First-principles data

Task: estimate the PBEsol result for BaPdGa6 (P4/mmm, #123) (+2% (001) biaxial strain).
Answer: volume per atom 20.4 Å³ per atom

Q: What does r2SCAN+D3(BJ) give for C8H7BrO2Ru (P-1, #2) (remark: without LO-TO splitting)?
A: The highest-frequency Γ mode without LO–TO splitting is 3266 cm⁻¹.

Task: estimate the vdW-DF-C09 result for Mg2Zn2Se3Te (C2, #5) (remark: doubtful: it includes the strain energy of another functional's geometry).
Answer: formation energy per atom -0.83 eV per atom

Q: What does GW (G0W0@r2SCAN) give for aluminum orthotantalate (Cmcm, #63)?
A: The calculated band gap E_g is 6.14 eV.